S-doped Σ3 (112)[11̄0] symmetric tilt grain boundary of fcc Ir, solute on the Ir site 0.4 Å away from the interface plane, boundary area of 0.72 nm² per solute atom by r²SCAN (remark: this method missed its lab check) => segregation energy from substitutional solution in bulk iridium (negative when the solute is bound) -1.11 eV